Calculated properties

crystal & symmetry & method & elastic stiffness C11 [GPa] & elastic stiffness C12 [GPa] & elastic stiffness C13 [GPa] & elastic stiffness C22 [GPa] & elastic stiffness C23 [GPa] & elastic stiffness C33 [GPa] \\
\hline
Ba(OH)$_{2}$·H$_{2}$O & #26 & r2SCAN+rVV10 and r2SCAN & 111 & 36.6 & 40.3 & 57.3 & 29.9 & 44.8 \\